{"compound": "BiSb5SeTe8", "space_group": "Cm", "system": "two-dimensional structure, 1 monolayer", "method": "r2SCAN+D3(BJ)", "remark": "doubtful", "electron affinity χ [eV]": 4.21}
{"compound": "KGeO6I (11-20) surface", "space_group": "P312", "system": "10.1 Å slab", "method": "r2SCAN+rVV10", "electron affinity χ [eV]": 5.54}
{"compound": "Ca4GeS5 (100) surface", "space_group": "I4", "system": "17.7 Å slab", "method": "DFT-HSE06", "electron affinity χ [eV]": 1.73}
{"compound": "ordered Ba0.8Ca0.2F2 (101) surface", "space_group": "I4/m", "system": "10.2 Å slab", "method": "HISS+SOC", "electron affinity χ [eV]": 0.90}
{"compound": "W2MoS4Te2", "system": "neutral Mo-on-Te antisite (next to 1 Mo and 2 W) in a sheet, 27-atom cell", "method": "DFT-HSE06", "remark": "doubtful", "electron affinity χ [eV]": 3.22}
{"compound": "YFeF6", "space_group": "C2/m", "system": "two-dimensional structure, 1 monolayer", "method": "HISS", "electron affinity χ [eV]": 4.83}
{"compound": "Rh2O3 (100) surface", "space_group": "Pbcn", "system": "14.5 Å slab", "method": "rev-vdW-DF2", "electron affinity χ [eV]": 4.48}
{"compound": "AgAlTe2", "system": "(010) thin film, ~9 Å slab cut parallel to {110} of the cubic parent structure, with S occupying the outermost Te sites", "method": "TM", "electron affinity χ [eV]": 4.30}